First-principles data

* MoRe (Cmmm), at 16 GPa: PET-OMat-S (machine-learned potential) relative enthalpy ΔH vs. the P3m1 polymorph -108.5 meV atom⁻¹
* rhombohedral ordered ZnS0.5Se0.5 (R3m, No. 160), external pressure of 3 GPa: MACE-MPA-0+D3(BJ) (machine-learned potential) relative enthalpy ΔH vs. the P3m1 polymorph -2.78 meV atom⁻¹
* cubic Y2CdSe4 (Fd-3m, No. 227), external pressure of 1.5 GPa: PET-MAD-S 1.6 (machine-learned potential) relative enthalpy ΔH vs. the P3m1 polymorph -394.3 meV atom⁻¹
* orthorhombic ScBN2 (Pna2_1, No. 33), external pressure of 5 GPa: r²SCAN relative enthalpy ΔH vs. the P3m1 polymorph -508.4 meV atom⁻¹